Formula, Case, Functional, Remark, Result
reaction Rh(EtCp)(cod)* → Rh(EtCp)* + cod* on Rh(111) precovered with 7.6 O per nm², "1.57 nm² cell, cod: 1,5-cyclooctadiene", harmonic transition-state theory on rev-vdW-DF2, "this method missed its lab check on clean surfaces' barriers; includes a transfer of charge that depends on the cell, and is probably overstated; the layer has a lower arrangement that the search missed; the search may have missed a lower arrangement of the layer; the path may rise further; only an estimate, as no saddle converged; may be too fast, as any rise to the separated fragments isn't counted", log10 of the forward rate constant in s⁻¹ at 200 °C -0.9; log10 of the forward rate constant in s⁻¹ at 300 °C 1.6; log10 of the forward rate constant in s⁻¹ at 400 °C 3.3
reaction HI* → H* + I* on Ir(111) precovered with 2.5 Me-amd per nm², "1.61 nm² cell, Me-amd: N,N'-dimethylacetamidinate", harmonic transition-state theory on optB88-vdW//rev-vdW-DF2, the same calculation in rev-vdW-DF2 missed its lab check on clean surfaces' barriers; the saddle is mainly another motion than the bond's breaking, "log10 of the forward rate constant in s⁻¹ at 200 °C 10.4; log10 of the forward rate constant in s⁻¹ at 300 °C 10.9; log10 of the forward rate constant in s⁻¹ at 400 °C 11.2; log10 of the reverse rate coefficient in s⁻¹ per surface site at 300 °C, for unit coverages of the reacting species -1.8"